Calculated properties

## SiO₂ film on a relaxed Si₀.₇₅Ge₀.₂₅(001) substrate, Ge atom (bonded to 3 Si at 2.38 to 2.48 Å; 0.0 Å from the defect's centre; 0.4 Å into the Si0.75Ge0.25 from the interface) at a Ge dangling bond (backed by three Si) (charge -1; 0.4 Å into the Si0.75Ge0.25 from the interface) in a stack
PBEsol ΔSCF on HSE06 geometries results
remark: atoms' shifts narrowly missed their lab check; one small model of the interface; the alloy is an ordered stand-in
Ge 2p core-level shift relative to the mean binding energy inside defect-free Si₀.₇₅Ge₀.₂₅: -1.15 eV
initial-state term of the Ge 2p XPS chemical shift, measured from the mean peak position within the Si₀.₇₅Ge₀.₂₅ layer of the defect-free model: -1.32 eV
core-hole screening term in the germanium 2p photoemission shift from the mean line inside the Si₀.₇₅Ge₀.₂₅ before the defect is introduced: 0.17 eV

## GeO2 on Ge(001), Ge atom (bonded to 4 O at 1.65 to 1.81 Å; 1.7 Å from the defect's centre; 4.2 Å into the amorphous GeO2 from the interface) at an O dangling bond (backed by one Ge) (charge -1; 5.1 Å into the amorphous GeO2 from the interface) in a stack
r²SCAN ΔSCF on HSE06 geometries results
remark: atoms' shifts narrowly missed their lab check; one small model of the interface; includes this model's interface dipole
Ge 2p CLS vs. the average BE inside defect-free Ge: 0.26 eV

## HfO₂ layer on the (001) surface of germanium, Ge atom (bonded to 1 O at 1.86 Å, 1 Cl at 2.11 Å and 2 Ge at 2.45 to 2.49 Å; bonded to the added Cl; 0.8 Å into the Ge from the interface) at a Ge dangling bond (backed by two Ge and one O) with added Cl (charge 0; 0.1 Å into the amorphous HfO2 from the interface) in a stack
r²SCAN ΔSCF on HSE06 geometries results
remark: atoms' shifts narrowly missed their lab check; one small model of the interface
Ge 2p chemical shift relative to the same atom in the absence of the defect: 0.34 eV

## monoclinic ZrO2 (space group P21/c), Ga on Zr's site next to Ge on Zr's site, charge -1, atom: Ge with 6 O at 1.87 to 2.28 Å, part of the defect
HSE06 ΔSCF on r²SCAN geometries results
remark: such values missed their lab check
Ge 2p core-level shift with respect to Ge_Zr in the 0 charge state: -0.24 eV

## wurtzite AlN, Ge_Al-B_Al pair, charge -1, atom: Ge with 3 N at 2.00 to 2.05 Å, part of the defect
r²SCAN ΔSCF results
remark: such values missed their lab check
Ge 2p core-level shift with respect to Ge_Al in the +1 charge state: -2.63 eV
initial-state Ge 2p binding-energy shift with respect to the Ge_Al defect with charge +1: -2.38 eV
final-state component of the Ge 2p CLS (vs. Ge_Al with q = +1): -0.25 eV

## fully strained Si₀.₅Ge₀.₅ on Si(001), Ge atom (bonded to 2 Si at 2.41 to 2.49 Å and 1 Ge at 2.47 Å; 2.0 Å from the defect's centre; 6.2 Å into the Si0.5Ge0.5 from the interface) at a Ge vacancy (charge -1; spin moment 1 μB; 4.9 Å into the Si0.5Ge0.5 from the interface) in a stack
r²SCAN ΔSCF on HSE06 geometries results
remark: atoms' shifts narrowly missed their lab check; one small model of the interface; the mean of any spin-split line
Ge 2p core-level shift relative to the mean binding energy inside defect-free Si₀.₅Ge₀.₅: -0.84 eV

## Ge-I, Bi_Ge-As_Ge pair, at the measured lattice, charge 0, atom: Ge with 1 As at 2.44 Å and 3 Ge at 2.45 to 2.46 Å, 2.4 Å from the defect
HSE06 ΔSCF on r²SCAN geometries results
remark: such values missed their lab check; one k-point can split like atoms by about 0.3 eV
change in germanium 2p binding energy from its perfect-crystal value: 0.06 eV